Simulation summary

HfO2(001) (monoclinic, clean surface), C atom (bonded to 3 H and C; one of 2 alike) of intact adsorbed acetylacetone (enol), surface coverage 0.95 nm⁻² by PBEsol ΔSCF on r²SCAN+rVV10 geometries (remark: not checked against measurements; the surface is metastable, as it has a lower form; at best metastable, as a reacted form is lower; a bond of the surface opens) -> core-level C 1s binding-energy shift (relative to C bonded to 3 H and C in gaseous Hacac, 1.50 Å from its heavy neighbour) -0.78 eV
amorphous SiO2 slab with an areal density of 4.1 OH per nm², etch step (*O)SiF3 + HF(g) → *OH + SiF4(g) (HF breaking the last Si-O back bond, with a neighbouring group of the surface as the proton's relay; once the site has reacted with 2 HF), initial bond lengths at one Si site: Si–F 1.56, 1.57, 1.57 Å, Si–O 1.60 Å, cell area 1.45 nm² by transition-state theory on RPBE//r²SCAN+rVV10 (remark: r2SCAN+rVV10 missed its lab check on barriers; a lower path may exist; one patch of a glass that a learned potential made; one site of one small amorphous model; the surface is metastable, as it has a lower form) -> log10 of the rate of crossing the barrier in s⁻¹ (from the gas at 1 Torr, per free site, 25 °C) -11.1, log10 of the rate of crossing the barrier in s⁻¹ (from the gas at 1 Torr, per free site, 250 °C) -5.8, log10 of the rate of crossing the barrier in s⁻¹ (from the gas at 1 Torr, per free site, 600 °C) -2.9, log10 of the rate constant of crossing the barrier in s⁻¹ (from the adsorbed state, 25 °C) -4.2, log10 of the rate constant of crossing the barrier in s⁻¹ (from the adsorbed state, 250 °C) 2.4
surface reaction CHC(O)CHCO_ads → CC(O)CHCO_ads + H_ads on single-crystal Ru(10-11) by rev-vdW-DF2 (remark: not checked against measurements) -> reaction energy (each species adsorbed separately) -0.40 eV
cubic diamond (C), Mg_C-O_C complex, charge -1, Cs symmetry, atom: the defect's O, with 2 C and 1 Mg as neighbours by RPBE at r²SCAN's lattice -> single-atom (Einstein) wavenumber (stiffest axis, with all other atoms held) 869 cm-1
low-density amorphous InGaZnO4 (5.53 g/cm³), O atom (bonded to 4 Zn; to 5 Zn without the defect; 3.59 Å from the defect) at an O vacancy holding one H (charge +1; as H on metal; the missing O was bonded to 1 In, 2 Ga and 1 Zn; nearest metals Ga at 1.7 Å, In at 2.5 Å, Ga at 2.6 Å, Zn at 2.7 Å and Ga at 3.4 Å) by r2SCAN (remark: not checked against measurements; a learned potential made the glass; without the cell's charged background, about 0.2 eV higher per unit of positive charge; with the core hole its sign may differ) -> initial-state O 1s binding-energy shift (relative to its element's mean in the defect-free film) 0.27 eV, initial-state O 1s binding-energy shift (relative to the same atom without the defect) -0.12 eV
Si(111) with a full monolayer of H in on-top sites, band of the Hf-N stretch of N bonded to two C and Hf (mixed with the rock of CH3 bonded to C; skeletal bend at N bonded to two C and Hf; 2 modes per cell) at the reacting site after the step Si-H* + Hf(NEtMe)4 → Si-Hf(NEtMe)3* + HNEtMe, 1.2 nm² supercell by rev-vdW-DF2 (remark: the product may have lower forms) -> harmonic wavenumber (intensity-weighted mean) 567 cm-1
amorphous Al2O3 with 7.2 OH per 100 Å² of surface, reaction [C2H5S]* + MoO2Cl2 → Cl* + [C2H5S]MoO2Cl at a full inhibitor layer of ethanethiol (bound by EtSH + OH* → C2H5S* + H2O; 4.5 per nm²), surface cell area 1.11 nm², p = 10 Pa by transition-state theory on optB88-vdW//r²SCAN+rVV10 (remark: not checked against measurements; one patch of a glass that a learned potential made; the slab has a lower form; with estimated vibrations) -> Arrhenius activation energy of the reaction from the adsorbed state (400 °C) 0.57 eV, log10 of the rate constant of the reaction from the adsorbed state in s⁻¹ (400 °C) 9.0, log10 of the reverse rate constant in s⁻¹ (400 °C) 8.7, log10 of the reaction probability per collision (400 °C) -2.9
4H-SiC in P63mc, F on C's site next to P on C's site, 4H polytype, charge +2, on the C site with 4 Si at 1.89 Å by r2SCAN (remark: such values missed their lab check; the frozen core may make Si's shifts 10 to 20% too large) -> initial-state Si 2p binding-energy shift from the perfect crystal (one atom 1.9 Å from the defect's centre) 0.75 eV, initial-state Si 2p binding-energy shift from the perfect crystal (one atom 2.4 Å from the defect's centre) 1.84 eV, initial-state Si 2p binding-energy shift from the perfect crystal (mean over 2 atoms 2.5 Å from the defect's centre, the lower in value of 2 sorts there) 0.82 eV, initial-state Si 2p binding-energy shift from the perfect crystal (one atom 2.5 Å from the defect's centre, the higher in value of 2 sorts there) 1.82 eV, initial-state Si 2p binding-energy shift from the perfect crystal (one atom 2.9 Å from the defect's centre) 0.86 eV, initial-state Si 2p binding-energy shift from the perfect crystal (one atom 3.4 Å from the defect's centre) 0.80 eV